First-principles data

crystal & space group & functional & result \\
\hline
radium telluride & #225 & DFT-PBEsol & G_Hill 16.07 GPa; polycrystalline Young's modulus (Hill) 40.93 GPa; elastic constant C11 73.30 GPa; elastic constant C12 8.55 GPa; elastic constant C44 9.64 GPa; polycrystalline Poisson's ratio ν (Hill average) 0.274 \\
La3PAs2 & #71 & SevenNet-l3i5 (machine-learned potential) & G_Hill 34.38 GPa; polycrystalline Young's modulus (Hill) 88.32 GPa; polycrystalline Poisson's ratio ν (Hill average) 0.284; longitudinal wave speed cL in a polycrystal 4.475 km/s; isotropic aggregate VS 2.456 km/s; θD from elastic constants 265.3 K \\